Simulation summary

HSE06 gives a Ta_Hf-Sr_Hf pair in orthorhombic hafnium oxide (HfO2) in Pca21, #29 (charge 0, spin 1/2, about C1 symmetry, nucleus: Sr with 8 O at 2.31 to 3.05 Å, part of the defect, 2.32 Å from the atom with the most spin) (remark: this charge is never the stable one; the electron may be partly the host's own; the isotropic part lacks core polarization) an isotropic ⁸⁷Sr hyperfine coupling a of -19.3 MHz and an axial ⁸⁷Sr hyperfine coupling b (A∥ = a + 2b) of -7.11 MHz. PBEsol on HSE06 geometries gives Sr_Ga in wurtzite gallium nitride in P63mc, #186 (charge +1, spin 1, about Cs symmetry, nucleus: Sr with 5 N at 2.30 to 3.00 Å, part of the defect, 2.34 Å from the atom with the most spin) (remark: rough, as it's sensitive to the k-mesh; the isotropic part lacks core polarization) an isotropic ⁸⁷Sr hyperfine coupling a of 13.2 MHz and an axial ⁸⁷Sr hyperfine coupling b (A∥ = a + 2b) of -4.80 MHz. DD-PBE0 on HSE06 geometries predicts that an Y_Hf-Sr_Hf pair in ordered Hf0.5Zr0.5O2 in Pc, #7 (polar orthorhombic phase, Hf and Zr in alternate (001) planes, charge 0, spin 1/2, about C1 symmetry, nucleus: Sr with 8 O at 2.34 to 2.86 Å, part of the defect, 2.45 Å from the atom with the most spin) (remark: a lower, rearranged state exists; the isotropic part lacks core polarization) has an isotropic ⁸⁷Sr hyperfine coupling a of 0.56 MHz and an axial ⁸⁷Sr hyperfine coupling b (A∥ = a + 2b) of -0.64 MHz. r2SCAN on HSE06 geometries gives Ir_Ti in tetragonal strontium titanate in I4/mcm, #140 (charge 0, spin 1/2, about C1 symmetry, nucleus: Sr with 12 O at 2.65 to 2.87 Å, 3.38 Å from the atom with the most spin) (remark: some of the distortion may be the host's own; the isotropic part lacks core polarization) an isotropic ⁸⁷Sr hyperfine coupling a of -0.58 MHz and an axial ⁸⁷Sr hyperfine coupling b (A∥ = a + 2b) of -0.15 MHz.